Rb2Te2 (space group P-62m), (11-20) surface; r²SCAN+rVV10; surface formation energy: 0.2 J m⁻²
Ag2BeSiS4(011) surface (space group Pc); r²SCAN; surface formation energy: 0.3 J m⁻²
LaTh2Si6(001) surface (space group I4_1/amd); r²SCAN; surface formation energy: 0.9 J m⁻²
Ca3ZrSi2O9 (space group P21/c), (10-2) surface; r²SCAN; surface formation energy: 0.9 J m⁻²
Ti4Mn3Pt(001) surface (space group Pmmm); r²SCAN; surface formation energy: 1.8 J m⁻²
SrPd3P2(001) surface (space group C2/m); r²SCAN; surface formation energy: 1.0 J m⁻²
Ba3Ga4O9(100) surface (space group P-1); r²SCAN; surface formation energy: 0.7 J m⁻²
C15H8O2NF3(31-1) surface (space group Cc); r²SCAN+rVV10; surface formation energy: 0.1 J m⁻²
Zn2Sn2As3P(010) surface (space group C2); r²SCAN+rVV10; surface formation energy: 0.9 J m⁻²
Zr2TiC2(20-1) surface (space group C2/m); r²SCAN; surface formation energy: 1.9 J m⁻²
ordered Ge0.125Si0.875(031) surface (space group P1); r²SCAN (remark: may be polar); surface formation energy: 1.6 J m⁻²
MnSc2O4(311) surface (space group Fd-3m); r²SCAN; surface formation energy: 1.5 J m⁻²
As16S17(110) surface (space group P2); r²SCAN+rVV10; surface formation energy: 0.1 J m⁻²
Th4Pd15Cd (space group P4/mmm), (113) surface; r²SCAN; surface formation energy: 1.5 J m⁻²
Th2Cu2Sn (space group Cmmm), (041) surface; r²SCAN+rVV10; surface formation energy: 1.4 J m⁻²
MnFe2Ga3 (space group Cmmm), (100) surface; r²SCAN; surface formation energy: 1.5 J m⁻²
TaCoNi2 (space group Amm2), (100) surface; r²SCAN; surface formation energy: 2.5 J m⁻²
thallium indium diselenide(0001) surface (space group R-3m); r²SCAN+rVV10; surface formation energy: 0.3 J m⁻²
TiPdGe (space group P-62m), (20-21) surface; r²SCAN (remark: perhaps lowered by a distortion); surface formation energy: 1.6 J m⁻²
TbFe4Al8(100) surface (space group I4/mmm); r²SCAN; surface formation energy: 1.6 J m⁻²
TaGaAl2 (space group I4/mmm), (001) surface; r²SCAN; surface formation energy: 2.0 J m⁻²
RuNbO4(112) surface (space group I4_1md); r²SCAN; surface formation energy: 1.5 J m⁻²
Hf2Ni(111) surface (space group I4/mcm), no spin; r²SCAN; surface formation energy: 2.1 J m⁻²
RbScS2(10-17) surface (space group R-3m); r²SCAN; surface formation energy: 0.4 J m⁻²